DFT results

When the (001) surface of AgS2 (space group Pa-3) (12.2 Å film) is calculated with HISS+SOC (remark: doubtful: it includes the strain energy of another functional's geometry), the surface energy σ is 0.23 J/m².
When the (100) surface of Ag3Cu (space group P4/nmm) (5.7 Å film) is calculated with r2SCAN, the surface energy σ is 1.16 J/m².
We ran r2SCAN on the (11-20) surface of BeCdZnTe3 (space group P3m1) (6.4 Å film) and found that its surface energy σ is 0.28 J/m².
When the (11-20) surface of Ba2PtAl2 (space group R-3m) (4.3 Å film) is calculated with r2SCAN (remark: doubtful: it includes the strain energy of another functional's geometry), the surface energy σ is 0.66 J/m².
We ran PBEsol on the (10-10) surface of Sc6AgTe2 (space group P-62m) (20.2 Å film) and found that its surface energy σ is 1.07 J/m².
When the (001) surface of YbNi4As2 (space group P42/mnm) (7.4 Å film) is calculated with HSE06 (remark: doubtful: it includes the strain energy of another functional's geometry), the surface energy σ is 1.56 J/m².
When a (010)-oriented RuTi2 surface (space group Cmcm) (13.2-Å-thick slab) is calculated with PBEsol, the surface energy σ is 2.60 J/m².
When a (11-20)-oriented AuBaO2 surface (space group R-3m) (10.4-Å-thick slab) is calculated with SevenNet-0 (machine-learned potential), the surface energy σ is 0.40 J/m².
We ran WC on a (110)-oriented AlAuLiSc surface (space group F-43m) (4.5-Å-thick slab) (remark: doubtful: it includes the strain energy of another functional's geometry) and found that its surface energy σ is 1.41 J/m².
We ran r2SCAN on a (010)-oriented Ag2BaTe2 surface (space group Pnma) (9.2-Å-thick slab) (remark: doubtful: it includes the strain energy of another functional's geometry) and found that its surface energy σ is 0.42 J/m².
When a (110)-oriented InLa2Zn surface (space group P4/mmm) (8.0-Å-thick slab) is calculated with HSE12 (remark: doubtful: it includes the strain energy of another functional's geometry), the surface energy σ is 0.88 J/m².
When a (110)-oriented CaI4Li2 surface (space group C2/m) (13.0-Å-thick slab) is calculated with PBEsol, the surface energy σ is 0.19 J/m².
We ran r2SCAN on a (11-20)-oriented CSbTi2 surface (space group R-3m) (4.8-Å-thick slab) and found that its surface energy σ is 1.82 J/m².
We ran r2SCAN on a (110)-oriented Ba5Ga surface (space group P4/mmm) (8.8-Å-thick slab) and found that its surface energy σ is 0.35 J/m².
We ran LDA on a (110)-oriented BiScSe surface (space group P4/nmm) (8.1-Å-thick slab) (remark: doubtful: it includes the strain energy of another functional's geometry) and found that its surface energy σ is 0.62 J/m².
We ran SevenNet-l3i5 (machine-learned potential) on the (110) face of CoPS (cobalt phosphosulfide) (space group P2_1/c) (11.3-Å-thick slab) and found that its surface energy σ is 1.19 J/m².
We ran PBEsol on the (11-20) surface of Ca3InO (space group P63/mmc) (6.8 Å film) and found that its surface energy σ is 0.90 J/m².
We ran HSE06 on a (001)-oriented AsRuSe surface (space group P2_1/c) (8.5-Å-thick slab) (remark: doubtful: it includes the strain energy of another functional's geometry) and found that its surface energy σ is 0.98 J/m².
When a (001)-oriented FeZn2 surface (space group Cmcm) (6.3-Å-thick slab) is calculated with SevenNet-l3i5 (machine-learned potential), the surface energy σ is 1.10 J/m².
We ran HISS on a (10-10)-oriented Cu3Ni3Ti2 surface (space group R32) (3.9-Å-thick slab) (remark: doubtful: it includes the strain energy of another functional's geometry) and found that its surface energy σ is 2.07 J/m².
When the (100) surface of NiAuSn2 (space group Pmmn) (5.8 Å film) is calculated with LDA (remark: doubtful: it includes the strain energy of another functional's geometry), the surface energy σ is 0.91 J/m².
When the (101) surface of LiBiF4 (space group I41/a) (9.6 Å film) is calculated with r²SCAN+D4, the surface energy σ is 0.67 J/m².
We ran HSEsol on a (100)-oriented CoFeMnNi surface (space group I-4m2) (5.2-Å-thick slab) (remark: doubtful: it includes the strain energy of another functional's geometry) and found that its surface energy σ is 1.25 J/m².
We ran PBEsol on a (100)-oriented Au5Cu surface (space group Cmmm) (9.8-Å-thick slab) and found that its surface energy σ is 1.31 J/m².